Calculated properties

Compound; Case; Functional; Result
atomic N adsorbed on Ru(0001), with a quarter layer of O in hcp hollows (2×2); 0.99/nm² coverage; r²SCAN+rVV10; shortest bond from adsorbate N to surface Ru 1.87 angstrom
NH3/RuAl(110), clean surface; not dissociated, surface concentration 1.00E14 cm-2; r²SCAN+rVV10; "shortest bond from adsorbate N to surface Ru 2.22 angstrom; largest N-H bond length change, adsorbed minus free molecule 0.000 angstrom"
NH3/RuO2(110), clean surface; not dissociated, surface concentration 0.85E14 cm-2; rev-vdW-DF2; shortest bond from adsorbate N to surface Ru 2.14 angstrom